Simulation summary

[r2SCAN linear response] FeMgCsS3 (space group Ama2, No. 40): energy width of the spin-wave dispersion from a linear-response (LR) calculation = 214 meV, Curie-Weiss temperature from linear response = -1986 K, spin-wave velocity vsw from linear-response theory = 93.3 km/s
[r2SCAN linear response] NiKBrCl2 (space group P4/mmm, No. 123): energy width of the spin-wave dispersion from a linear-response (LR) calculation = 211 meV, Curie-Weiss temperature from linear response = -707 K, spin-wave velocity vsw from linear-response theory = 98.3 km/s